Computed values

According to r²SCAN, YZr₂InN (P4/mmm, tetragonal) has a magnitude of the N quadrupole coupling constant of 0.600 MHz and a highest NQR transition frequency for N of 0.450 MHz.
At the r²SCAN level, Pd2ZnIn2 (P-3m1) shows a magnitude of the Zn quadrupole coupling constant of 20.1 MHz, a highest NQR transition frequency for Zn of 6.03 MHz, an EFG Vzz (In) of -11.2 ×10²¹ V/m², an electric field gradient asymmetry η at the indium nucleus of 0.00, a magnitude of the In quadrupole coupling constant of 208 MHz and a highest NQR transition frequency for In of 34.7 MHz.
At the r²SCAN level, ordered Hf₀.₅Ti₀.₅PdCuIn (P4̄m2, tetragonal) shows a magnitude of the Ti quadrupole coupling constant of 3.17 MHz, a highest NQR transition frequency for Ti of 0.679 MHz, an EFG Vzz (Pd) of 0.04 ×10²¹ V/m², an electric field gradient asymmetry η at the palladium nucleus of 0.81, a magnitude of the Pd quadrupole coupling constant of 0.682 MHz and a highest NQR transition frequency for Pd of 0.186 MHz.
At the r²SCAN+rVV10 level, EuRuB (P4/nmm, tetragonal) shows a magnitude of the Ru quadrupole coupling constant of 190 MHz, a highest NQR transition frequency for Ru of 56.9 MHz, an EFG Vzz (B) of 1.61 ×10²¹ V/m², an electric field gradient asymmetry η at the boron nucleus of 0.00, a magnitude of the B quadrupole coupling constant of 1.58 MHz and a highest NQR transition frequency for B of 0.792 MHz.
According to r²SCAN, BiNb₆Te₈ (P3̄, trigonal) has a magnitude of the Nb quadrupole coupling constant of 21.9 MHz and a highest NQR transition frequency for Nb of 3.41 MHz.
According to r²SCAN, Ti₄CuGa (Cmmm, orthorhombic) has a magnitude of the Ga quadrupole coupling constant of 1.46 MHz and a highest NQR transition frequency for Ga of 0.738 MHz.
At the r²SCAN level, BaCoIn₄ (Pmma, orthorhombic) shows a magnitude of the Co quadrupole coupling constant of 16.3 MHz and a highest NQR transition frequency for Co of 3.29 MHz.
According to r²SCAN, BaGa₂H₂ (P3̄m1, trigonal) has a magnitude of the Ga quadrupole coupling constant of 11.1 MHz, a highest NQR transition frequency for Ga of 5.55 MHz, an EFG Vzz (H) of 0.62 ×10²¹ V/m², an electric field gradient asymmetry η at the hydrogen nucleus of 0.00, a magnitude of the H quadrupole coupling constant of 0.043 MHz and a highest NQR transition frequency for H of 0.032 MHz.
At the r²SCAN level, SrAl2Si2O8 (P-3c1) shows a magnitude of the Al quadrupole coupling constant of 3.35 MHz, a highest NQR transition frequency for Al of 1.01 MHz, an EFG Vzz (Si) of -1.07 ×10²¹ V/m² and an electric field gradient asymmetry η at the silicon nucleus of 0.00.
According to r²SCAN+rVV10, C₆H₁₀N₂Na₂O₁₀S₂Zn (P2₁/c, monoclinic) has a magnitude of the Zn quadrupole coupling constant of 16.2 MHz, a highest NQR transition frequency for Zn of 4.34 MHz, an EFG Vzz (N) of -7.00 ×10²¹ V/m², an electric field gradient asymmetry η at the nitrogen nucleus of 0.48, a magnitude of the N quadrupole coupling constant of 3.46 MHz and a highest NQR transition frequency for N of 3.01 MHz.
At the r²SCAN level, SrCuZnGe₂ (I4̄m2, tetragonal) shows a magnitude of the Cu quadrupole coupling constant of 7.26 MHz, a highest NQR transition frequency for Cu of 3.63 MHz, an EFG Vzz (Zn) of -2.22 ×10²¹ V/m², an electric field gradient asymmetry η at the zinc nucleus of 0.00, a magnitude of the Zn quadrupole coupling constant of 6.56 MHz and a highest NQR transition frequency for Zn of 1.97 MHz.
At the r²SCAN level, Ba2SmReO6 (Fm-3m) shows a magnitude of the O quadrupole coupling constant of 1.01 MHz and a highest NQR transition frequency for O of 0.303 MHz.